Simulation summary

crystal; symmetry; system; theory; remark; result
amorphous indium zinc oxide with an atomic In:Zn ratio of 1:3; -; "O atom (bonded to 2 In and 2 Zn; 3.32 Å from the defect) at an O vacancy (charge +2; the missing O was bonded to 1 In and 3 Zn; nearest metals Zn at 2.1 Å, Zn at 2.1 Å, In at 2.5 Å, Zn at 2.8 Å and In at 3.3 Å)"; HSE06 on r2SCAN geometries; "such values missed their lab check; a learned potential made the glass"; ¹⁷O quadrupole coupling C_Q (eQV_zz/h) -2.69 MHz
H diffusion along the Σ11 (332)[1-10] symmetric tilt grain boundary in bcc Mo; -; -; r²SCAN; this method missed its lab check; ΔE_seg (reference: most stable solute site in bulk Mo, negative = segregation favored) -0.82 eV
A-type lanthana; -; aluminum dopant on a lanthanum site neighboring a fluorine dopant on an oxygen site, charge 0, spin 1/2, on the O site with 6 La at a mean 2.73 Å, about C1 symmetry, nucleus: La with 7 O at 2.33 to 2.74 Å, 6.68 Å from the atom with the most spin; HSE; the cell is far too small for this state; "spin-up minus spin-down electron count in the atom's Voronoi cell 0.005 electrons; d-projected spin magnetization within the atom's PAW sphere 0.002 electrons; f-orbital spin population in the atom's PAW sphere 0.002 electrons"
AlIr; Pm-3m; bismuth diffusion by exchange with a vacancy, on Ir's site, paired with a vacancy of Ir; PBEsol on r2SCAN geometries; "the same calculation in r2SCAN missed its lab check; may not be converged with the cell's size; an upper bound"; activation energy of diffusion at a fixed vacancy concentration 3.70 eV
N3Nb4; I4/mmm; Ti in solid solution, rich limits set by the pure elements or spontaneous vacancies, ignoring other compounds; optB86b-vdW on r2SCAN geometries; not checked against measurements; "activation energy for interstitial diffusion at equilibrium under Nb-rich conditions, referenced to the most stable site 8.51 eV; activation energy for interstitial diffusion at equilibrium under N-rich conditions, referenced to the most stable site 10.52 eV"
VSi2 (vanadium disilicide); P6222; C40 structure, in shear on (0001) along [-12-10], other stresses relaxed; r²SCAN; -; stiffness of the softest long-wavelength acoustic mode at a shear strain of 19.2% 40.6 GPa
polar orthorhombic (Pca21) ZrO2 with Mg on 6.25% of the cation sites and Ta on 12.5% of the cation sites; -; stress-free, one quasi-random Zr26Ta4Mg2O64 cell; HSE; not checked against measurements; one third of the trace of the optical dielectric tensor 4.67
HfSiO4; I41/amd; Al on Si's site next to La on Hf's site, charge -1, spin 1/2, about C1 symmetry, nucleus: Si with 4 O at 1.62 to 1.64 Å, 2.95 Å from the atom with the most spin; HSE; the isotropic part lacks core polarization; "eigenvalue of A(²⁹Si) closest to zero 5.29 MHz; intermediate-magnitude principal value of the ²⁹Si hyperfine tensor 6.50 MHz; ²⁹Si principal hyperfine coupling constant of largest magnitude 6.98 MHz"
amorphous mixed oxide of indium, gallium and zinc in the atomic proportions 2:1:3; -; "Ga atom (bonded to 4 O; 3.62 Å from the defect) at an O vacancy holding one H (charge +1; as H on metal; the missing O was bonded to 1 In, 1 Ga and 2 Zn; nearest metals Zn at 1.8 Å, Zn at 1.9 Å, In at 2.2 Å, Ga at 2.3 Å and Zn at 3.4 Å)"; r²SCAN; "not checked against measurements; a learned potential made the glass; without the cell's charged background, about 0.2 eV higher per unit of positive charge; with the core hole its sign may differ"; "ΔE_B(Ga 1s, initial state) with respect to the pristine-film Ga average -0.39 eV; Ga 1s BE shift (initial state only, same atom, defective minus pristine) 0.07 eV"
Si–O bond cleavage in SiF3-OSiH3 (a cluster model of SiO2) by H3PO4 in aqueous solution; -; 3 further explicit waters, etchant at 1 mol/L, associative path; ωB97M-V/C-PCM//B3LYP-D4; this method missed its lab check; ΔG of the first intermediate (adduct) vs. separated reactants at 25 °C 13.0 kJ/mol
added hydrogen atom in amorphous W36Si14N50; -; in one cell, at the most stable site, with nearby atoms N 1.03, Si 2.23, W 2.63 Å away; r²SCAN; a learned potential made the glass; "lowest of the three normal-mode frequencies of hydrogen in a rigid host 737 cm⁻¹; second-highest of the three vibrational frequencies of H in the frozen host 1094 cm⁻¹; frequency of the highest of three localized H vibrations with the host held fixed 3281 cm⁻¹"
amorphous In2O3; -; "O atom (bonded to 4 In; 3.82 Å from the defect) at interstitial H (charge -1; as a hydroxyl; nearest metals In at 2.6 Å, In at 2.7 Å, In at 2.7 Å, In at 2.7 Å and In at 2.9 Å)"; LAK on r2SCAN geometries; "such values missed their lab check; a learned potential made the glass; it may ionize in a larger cell; metals trap two of the electrons, and in HSE06 such forms are almost never as stable as charge +1"; ¹⁷O quadrupole coupling C_Q (eQV_zz/h) -0.89 MHz